{"compound": "CrSb3S8", "space_group": "R-3m", "system": "neutral S vacancy (next to 3 Sb), 24-atom supercell, elemental reference states", "method": "HSE06", "remark": "doubtful: it includes the strain energy of another functional's geometry", "E_f [eV]": 0.6}